First-principles data

According to r²SCAN0, BeCl2 (I213) has a computed energy gap of 9.25 eV.

At the hybrid DFT (HSE06) level, aragonite CaCO3 (Pnma) shows a computed energy gap of 6.27 eV.

According to derived from diffusion Monte Carlo on cohesion (with LDA's fixed nodes, against r²SCAN+rVV10), BaMg2Sb2 (#164) has a cohesive-energy reduction from diffusion quantum Monte Carlo of 0.25 eV atom⁻¹.

According to r²SCAN+rVV10, Ag5Ba (#191) has a total magnetic moment per atom of 0.00 μ_B/atom.

At the DFT (r2SCAN) level, BeLaSi (#109) shows a mean atomic volume of 20.4 Å3/atom.

According to DFT (r2SCAN), BaFe2LaN3O (#12) has a computed min. direct gap of 0.81 eV.

At the DFT (r2SCAN) level, MoO5Tl4 (#146) shows a formation energy from the elements of -1.31 eV atom⁻¹.

At the DFT (r2SCAN) level, B6NpUW (#55) shows an energy advantage of parallel spin alignment over the best alternative arrangement of -19 meV per magnetic atom.